Calculated properties

Task: estimate the HSE06 result for Ca6OS5 (space group C2/m).
Answer: net magnetic moment 0.0 μB/atom

Q: What does r2SCAN+rVV10 give for monoclinic ordered CdSiAs₀.₅P₁.₅ (space group C2)?
A: The net magnetic moment is 0.0 μB/atom.